First-principles data

[r2SCAN] SnSrNa2Br6 (R3), constrained to the Na2CaSnBr6 lattice: static dielectric constant κ = 9.4
[r2SCAN+D3(BJ)-ATM] BaO2 (Immm): static dielectric constant κ = 11.2; vs observed: BaO2 (C11, I4/mmm): static permittivity = 10.7 (at 2 MHz)
[PBEsol] TaBiBa2O6 (R-3), P = 15 GPa: static dielectric constant κ = 42.0
[PBEsol] ordered Al2SnTe0.5S0.5 (I-4) (remark: doubtful): static dielectric constant κ = 17.0